VNiB in #63
functional: r2SCAN meta-GGA
average volume per atom: 9.5 Å³ per atom

ZnGa2GeN4 in #121
functional: r2SCAN meta-GGA
density: 6.10 g/cm³
E_compound − E_competing phases: 6 meV atom⁻¹
cohesive energy Ec: 4.26 eV atom⁻¹

In6Al6SbAs11 in #17
functional: HSE06 hybrid DFT
computed band gap: 1.08 eV

Pd3AsS5 in #19, (0 0 1) slab
functional: r2SCAN meta-GGA
Ead (intact H2S, r2SCAN): -0.39 eV

Ca2HgSn3As2Se2 in #164
functional: HSE06 hybrid DFT
computed minimum direct energy gap: 0.56 eV

β-sodium metavanadate in #62
functional: r2SCAN+rVV10
density: 3.05 g/cm³
E_compound − E_competing phases: 8 meV atom⁻¹
cohesive energy Ec: 5.43 eV atom⁻¹
experiment: density = 2.92 g/cm³ (β, metamunirite, calculated from unit cell, X-ray)

TiTa2B6 in #191
functional: r2SCAN meta-GGA
magnetization M: 0.00 μB/atom

NaZnAs in #129
functional: r2SCAN+rVV10
computed minimum direct energy gap: 0.95 eV

Ti8Co17Al7 in #225
functional: r2SCAN meta-GGA
shear modulus G: 115 GPa
Young's modulus of elasticity: 285 GPa

Sr3Bi4Sb2O18 in #150, neutral vacancy on the O sublattice, in the oxygen-rich limit
functional: r2SCAN+rVV10
energy of formation: 2.19 eV

C12As4N12BrF31 in P1, (010) surface
functional: r2SCAN+rVV10
γ_surf: 0.10 J/m^2

SrSn2Bi in #123, (1 0 1) slab
functional: r2SCAN+rVV10
work function Φ: 3.75 eV

hexagonal Ga2S3 in P61, (10-11) surface
functional: r2SCAN meta-GGA
γ_surf: 0.60 J/m^2

Sr2Pb6La4V5S22 in #2
functional: r2SCAN+rVV10
maximum atomic magnetic moment μ_max: 1.54 μ_B
magnetisation μ0M: 0.00 T
energy advantage of parallel spin alignment over the best alternative arrangement: -4 meV per magnetic atom

Sc2Mg3Sn3 in P63/mcm
functional: r2SCAN meta-GGA
bulk elastic modulus: 55 GPa

Ba3Lu2O5I2 in #139
functional: DD-r2SCANH with spin-orbit coupling
computed band gap: 5.74 eV